Calculated properties

monoclinic NaSr4SiS4 in C2; r²SCANh; calculated smallest direct gap 1.97 eV; calculated band gap with SOC 1.60 eV; crystal density 3.27 g/cm3; energy above the convex hull of competing phases 34 meV atom⁻¹